DFT results

With r2SCAN, we obtain for a Zn atom (bonded to 5 O; 3.35 Å from the defect) at an O vacancy (charge 0; the missing O was bonded to 2 In and 1 Zn; nearest metals In at 1.7 Å, Zn at 1.8 Å, In at 1.9 Å, In at 3.3 Å and Zn at 3.3 Å) in a-InGaZnO (In:Ga:Zn = 3:1:1) (remark: such values missed their lab check; a learned potential made the glass; it may ionize in a larger cell; includes a lasting rearrangement of the glass) a nuclear quadrupole coupling constant C_Q of ⁶⁷Zn of -13.4 MHz and a quadrupole asymmetry parameter η of 0.46.

With LAK on r2SCAN geometries, we obtain for a Zn atom (bonded to 4 O; 3.47 Å from the defect) at an O vacancy holding one H (charge -1; as H on metal; the missing O was bonded to 2 Ga and 2 Zn; nearest metals Ga at 1.8 Å, Zn at 2.5 Å, Ga at 2.9 Å, In at 3.3 Å and Zn at 3.5 Å) in amorphous InGaZnO4 of low density (5.24 g/cm³) (remark: such values missed their lab check; a learned potential made the glass; it may ionize in a larger cell; metals trap two of the electrons, and in HSE06 such forms are almost never as stable as charge +1; includes a lasting rearrangement of the glass) a nuclear quadrupole coupling constant C_Q of ⁶⁷Zn of -32.6 MHz.

Calculations on a Zn atom (bonded to 4 O; 3.72 Å from the defect) at interstitial H (charge -1; as a hydroxyl; nearest metals Zn at 2.4 Å, Zn at 2.4 Å, Zn at 2.6 Å, Ga at 2.7 Å and Ga at 2.8 Å) in amorphous In-Ga-Zn oxide (In:Ga:Zn = 1:3:6) with r2SCAN (remark: such values missed their lab check; a learned potential made the glass; metals trap two of the electrons, and in HSE06 such forms are almost never as stable as charge +1; includes a lasting rearrangement of the glass) yield a nuclear quadrupole coupling constant C_Q of ⁶⁷Zn of 32.7 MHz and a quadrupole asymmetry parameter η of 0.24.

With r2SCAN, we obtain for a Zn atom (bonded to 4 O at 1.95 to 2.05 Å) in amorphous In-Ga-Zn oxide (In:Ga:Zn = 4:1:1) (defect-free, quenched sample 3) (remark: such values missed their lab check; a learned potential made the glass) a nuclear quadrupole coupling constant C_Q of ⁶⁷Zn of 9.8 MHz and a quadrupole asymmetry parameter η of 0.72.

Calculations on a Zn atom (bonded to 4 O; 3.76 Å from the defect) at an O vacancy holding one H (charge -1; as H on metal; the missing O was bonded to 3 In and 1 Zn; nearest metals In at 1.7 Å, In at 2.3 Å, In at 2.5 Å, In at 2.5 Å and Zn at 3.5 Å) in amorphous In-Zn oxide (In:Zn = 1:1) with r2SCAN (remark: such values missed their lab check; a learned potential made the glass; it may ionize in a larger cell; metals trap two of the electrons, and in HSE06 such forms are almost never as stable as charge +1) yield a nuclear quadrupole coupling constant C_Q of ⁶⁷Zn of 25.6 MHz and a quadrupole asymmetry parameter η of 0.51.

Calculations on a Zn atom (with a share of the trapped electrons; neighbours O at 1.95, 1.98 and 2.10 Å; nearest metal Zn at 2.51 Å; 1.63 Å from the defect) at an O vacancy (charge 0; the missing O was bonded to 2 In and 2 Zn; nearest metals Zn at 1.6 Å, In at 2.0 Å, Zn at 2.2 Å, In at 2.6 Å and Zn at 2.7 Å) in non-crystalline In-Zn oxide of metal composition In:Zn = 1:3 with LAK on r2SCAN geometries (remark: such values missed their lab check; a learned potential made the glass; it may ionize in a larger cell) yield a nuclear quadrupole coupling constant C_Q of ⁶⁷Zn of 14.9 MHz and a quadrupole asymmetry parameter η of 0.55.

Calculations on a Zn atom (bonded to 4 O; 2.76 Å from the defect) at interstitial H (charge +1; as a hydroxyl; nearest metals In at 2.6 Å, In at 2.7 Å, Zn at 2.7 Å, Zn at 2.8 Å and Zn at 3.0 Å) in a-InGaZnO (In:Ga:Zn = 2:1:2) with LAK on r2SCAN geometries (remark: such values missed their lab check; a learned potential made the glass) yield a nuclear quadrupole coupling constant C_Q of ⁶⁷Zn of -23.4 MHz.

Calculations on a Zn atom (bonded to 5 O at 1.92 to 2.24 Å) in a-InGaZnO (In:Ga:Zn = 1:3:2) (defect-free, quenched sample 3) with r2SCAN with semicore states (remark: such values missed their lab check; a learned potential made the glass) yield a nuclear quadrupole coupling constant C_Q of ⁶⁷Zn of 9.1 MHz.